First-principles data

| crystal | case | theory | remark | Gibbs energy of the intermediate relative to the separated reactants (adduct, 25 °C) [kJ/mol] |
|---|---|---|---|---|
| HF2⁻-induced Si–Si cleavage of Si(OH)3-SiH3 in water (cluster model for Si) | 6 further explicit waters, etchant at 1 mol/L, associative path | ωB97M-V/C-PCM//B3LYP-D4 | this method missed its lab check | 35.5 |
| breaking of the Si–O linkage by HF in water for phosphosilicate glass modeled as the Si(OH)3-OPO(OH)2 cluster | 3 further explicit waters, etchant at 1 mol/L, associative path | PBE0-D3(BJ)/SMD//B3LYP-D4 | this method missed its lab check | -24.8 |